Calculated properties

When a neutral antimony self-interstitial in monoclinic In4PAs2Sb (space group Pm, monoclinic) (32-atom cell, chemical potentials of the pure elements) is calculated with PBE+D3 (remark: doubtful: it includes the strain energy of another functional's geometry), the ΔEf is 2.79 eV. When monoclinic WZrO5 (space group Cc, monoclinic) is calculated with CHGNet 0.3.0+D3(BJ) (machine-learned potential), the bulk modulus B is 84 GPa.